First-principles data

Within B2GP-PLYP-D3(BJ)//ωB97X-D3(BJ), the gas-phase dissociative electron attachment e⁻ + Pd(allyl)(NH2) → Pd(NH2) + allyl⁻ (remark: not checked against measurements) is found to have a thermochemical threshold energy at 0 K of 2.62 eV. Within CCSD(T)//ωB97X-D3(BJ), the gas-phase ion-pair formation e⁻ + SiMe3(OEt) → SiMe3⁺ + OEt⁻ + e⁻ (remark: not checked against measurements) is found to have a thermochemical threshold energy at 0 K of 9.71 eV. Within ωB97M-V//ωB97X-D3(BJ), the gas-phase dissociative ionization e⁻ + pyrrolidine → C4H8N (SMILES [CH]1CCCN1) + H⁺ + 2 e⁻ is found to have a thermochemical threshold energy at 0 K of 17.23 eV. Within CCSD(T)//ωB97X-D3(BJ), gas-phase negative ion formation via e⁻ + RhF$_{2}$Cl → RhF$_{2}$⁻ + Cl (remark: not checked against measurements) is found to have a thermochemical threshold energy at 0 K of -0.69 eV. dissociative ionization of gas-phase Si(SiH$_{3}$)Cl$_{2}$ by electron impact to give Si(SiH$_{3}$)Cl⁺ + Cl + 2e⁻ was studied in PBE0-D3(BJ)//ωB97X-D3(BJ) (remark: not checked against measurements), where its thermochemical threshold energy at 0 K equals 11.76 eV. the gas-phase dissociative electron attachment e⁻ + ZnEtPh → ZnEt + Ph⁻ was studied in PBE0-D3(BJ)//ωB97X-D3(BJ) (remark: not checked against measurements), where its thermochemical threshold energy at 0 K equals 2.41 eV. Within ωB97M-V//ωB97X-D3(BJ), the gas-phase dissociative electron attachment e⁻ + AsH2(NHtBu) → AsH(NHtBu) + H⁻ (remark: not checked against measurements) is found to have a thermochemical threshold energy at 0 K of 2.07 eV. the gas-phase dissociative electron attachment e⁻ + NbCl2 → NbCl⁻ + Cl was studied in ωB97M-V//ωB97X-D3(BJ) (remark: not checked against measurements; a ground state's spin is unsure), where its thermochemical threshold energy at 0 K equals 3.99 eV. the gas-phase dissociative ionization e⁻ + C6H5Br → Ph⁺ + Br + 2 e⁻ (parent molecule: bromobenzene) was studied in B2GP-PLYP-D3(BJ)//ωB97X-D3(BJ) (remark: this method's mean absolute error is over its lab check's limit), where its thermochemical threshold energy at 0 K equals 11.66 eV. the gas-phase dissociative ionization e⁻ + PtO2 → PtO + O⁺ + 2 e⁻ was studied in ωB97M-V//ωB97X-D3(BJ) (remark: not checked against measurements; unsure, as CCSD(T) disagrees), where its thermochemical threshold energy at 0 K equals 18.12 eV. the electron-induced loss of a singly charged bromine cation from gas-phase CdBr$_{2}$ leaving neutral CdBr and 2 free electrons was studied in r2SCAN-D4//ωB97X-D3(BJ) (remark: not checked against measurements), where its thermochemical threshold energy at 0 K equals 15.22 eV. Within B2GP-PLYP-D3(BJ)//ωB97X-D3(BJ), the gas-phase ion-pair formation e⁻ + SiH2(iBu) → SiH(iBu)⁺ + H⁻ + e⁻ (remark: not checked against measurements) is found to have a thermochemical threshold energy at 0 K of 10.08 eV. Within PBE0-D3(BJ)//ωB97X-D3(BJ), the gas-phase dissociative ionization e⁻ + SiH3(NHMe) → SiH3 + NHMe⁺ (rearranged) + 2 e⁻ (remark: not checked against measurements) is found to have a thermochemical threshold energy at 0 K of 9.97 eV. the gas-phase dissociative ionization e⁻ + TaI2 → TaI⁺ + I + 2 e⁻ was studied in B2GP-PLYP-D3(BJ)//ωB97X-D3(BJ) (remark: not checked against measurements; includes a large, rough spin-orbit shift; a ground state's spin is unsure), where its thermochemical threshold energy at 0 K equals 10.96 eV. Within PBE0-D3(BJ)//ωB97X-D3(BJ), the gas-phase ion-pair formation e⁻ + SiH(CF3) → Si(CF3)⁺ (rearranged) + H⁻ + e⁻ (remark: not checked against measurements) is found to have a thermochemical threshold energy at 0 K of 9.30 eV. Within PBE0-D3(BJ)//ωB97X-D3(BJ), the gas-phase dissociative ionization e⁻ + TaF5(NCMe) → TaF4(NCMe) + F⁺ + 2 e⁻ (NCMe: acetonitrile) (remark: not checked against measurements) is found to have a thermochemical threshold energy at 0 K of 23.50 eV. the gas-phase ion-pair formation e⁻ + Te(iPr)Cl → Te(iPr)⁺ + Cl⁻ + e⁻ was studied in B2GP-PLYP-D3(BJ)//ωB97X-D3(BJ) (remark: not checked against measurements), where its thermochemical threshold energy at 0 K equals 7.15 eV. Within CCSD(T)//ωB97X-D3(BJ), the gas-phase dissociative electron attachment e⁻ + GaH2(AsH3) → GaH(AsH3)⁻ + H (remark: not checked against measurements) is found to have a thermochemical threshold energy at 0 K of 1.61 eV. the gas-phase dissociative ionization e⁻ + SnCl2(NMe2)2 → SnCl(NMe2)2 + Cl⁺ + 2 e⁻ was studied in B2GP-PLYP-D3(BJ)//ωB97X-D3(BJ) (remark: not checked against measurements), where its thermochemical threshold energy at 0 K equals 16.49 eV. Within CCSD(T)//ωB97X-D3(BJ), the gas-phase ion-pair dissociation e⁻ + RuBr$_{2}$ → RuBr⁺ + Br⁻ + e⁻ (remark: not checked against measurements) is found to have a thermochemical threshold energy at 0 K of 8.19 eV. Within PBE0-D3(BJ)//ωB97X-D3(BJ), the gas-phase dissociative ionization e⁻ + SeCl(OEt) → Se(OEt)⁺ + Cl + 2 e⁻ (remark: not checked against measurements) is found to have a thermochemical threshold energy at 0 K of 11.18 eV. Within ωB97M-V//ωB97X-D3(BJ), gas-phase negative ion formation via e⁻ + AsOBr → AsO⁻ + Br (remark: not checked against measurements) is found to have a thermochemical threshold energy at 0 K of 1.48 eV. the gas-phase dissociative ionization e⁻ + WOF → WO + F⁺ + 2 e⁻ was studied in CCSD(T)//ωB97X-D3(BJ) (remark: not checked against measurements; a ground state's spin is unsure), where its thermochemical threshold energy at 0 K equals 23.06 eV. the gas-phase dissociative ionization e⁻ + LaCl2Br → LaClBr⁺ + Cl + 2 e⁻ was studied in PBE0-D3(BJ)//ωB97X-D3(BJ) (remark: not checked against measurements), where its thermochemical threshold energy at 0 K equals 11.18 eV.